DFT results

Formula	Symmetry	Functional	Remark	Mixing energy relative to Li<sub>2</sub>Ba<sub>2</sub>ZrS<sub>5</sub> and Li<sub>2</sub>Ba<sub>2</sub>ZrSe<sub>5</sub> in the C2/m structure [meV/atom]
Li2Ba2ZrSe3S2	C2/m	rSCAN	doubtful: it includes the strain energy of another functional's geometry	15.31